compound  space group  system  functional  remark  result
MgPt3O6  Cmmm  Sc substituting for Mg, 1 in 4  r2SCAN+rVV10  -  net spin moment of the cell 1 μB; largest spin moment on one atom 0.075 μB
CaTa4O11  P6322  Hf substituting for Ta (site 2 of 2), 1 in 8  DFT-PBEsol  doubtful: the moment doesn't fit the electron count, so bands are partly filled on this k-mesh  net spin moment of the cell 0.777 μB; largest spin moment on one atom 0.085 μB
zinc blende mercury(II) selenide  F-43m, #216  cobalt at the mercury position, 3.7% Co doping  WC  doubtful: the moment doesn't fit the electron count, so bands are partly filled on this k-mesh  net spin moment of the cell 2.793 μB; largest spin moment on one atom 2.298 μB
eldfellite (NaFeS2O8)  -  neutral vacancy on the sulfur sublattice, 36-site supercell  DFT (LDA)  not the ground state  net spin moment of the cell 13 μB; largest spin moment on one atom 4.072 μB
SrSn2Te3  Pmc2_1, #26  bismuth at the tin position (6-fold site), 1-in-8 replacement  N12  doubtful: the moment doesn't fit the electron count, so bands are partly filled on this k-mesh  net spin moment of the cell 0.666 μB; largest spin moment on one atom 0.105 μB
RbLiWO4  I-4  neutral Li vacancy, 28-atom cell  DFT-r2SCAN  -  net spin moment of the cell 1 μB; largest spin moment on one atom 0.121 μB
KNbO3  Amm2  N substituting for O (5-fold site), 1 in 24  DFT-PBEsol  -  net spin moment of the cell 1 μB; largest spin moment on one atom 0.545 μB
Hf2WIrO8  Cmmm, #65  neutral interstitial boron, 24-site supercell  DFT-PBEsol  doubtful  net spin moment of the cell 0.000 μB; largest spin moment on one atom 0.000 μB
Hg2Zn5Se7  Imm2, #44  copper at the mercury position, 1-in-4 replacement  DFT-PBEsol  doubtful: the moment doesn't fit the electron count, so bands are partly filled on this k-mesh  net spin moment of the cell 0.513 μB; largest spin moment on one atom 0.132 μB
Nb4MoSSe9  R3m, #160  antimony at the selenium position (site 8 of 9), 11.1% Sb doping  rVV10  doubtful  net spin moment of the cell 0.461 μB
MgPd3O6  Cmmm  Au substituting for Pd (6-fold site), 1 in 12  HLE17  -  net spin moment of the cell 0.967 μB; largest spin moment on one atom 0.237 μB
In4Ga2AsSb5  P3m1, #156  mercury at the indium position (site 2 of 4), 1-in-12 replacement  DFT (LDA)  doubtful  net spin moment of the cell 0.000 μB; largest spin moment on one atom 0.000 μB
4H-zinc monosulfide  -  germanium at the sulfur position (site 1 of 2), 1-in-16 replacement  r2SCAN+D3(BJ)-ATM  doubtful: the moment doesn't fit the electron count, so bands are partly filled on this k-mesh  net spin moment of the cell 0.875 μB; largest spin moment on one atom 0.215 μB
ε-iron monosilicide  P2_13, #198  iridium at the silicon position, 12.5% Ir doping  BLYP  doubtful: the moment doesn't fit the electron count, so bands are partly filled on this k-mesh  net spin moment of the cell 10.43 μB; largest spin moment on one atom 1.992 μB
Ca2MnSbO6  C2/m, #12  neutral antisite calcium on the antimony sublattice, 40-site supercell  DFT-PBEsol  not the ground state  net spin moment of the cell 13 μB; largest spin moment on one atom 2.726 μB
Sr3TiO5  I4/mcm, #140  sodium at the strontium position (10-fold site), 1-in-12 replacement  DFT-PBEsol  -  net spin moment of the cell 1 μB; largest spin moment on one atom 0.231 μB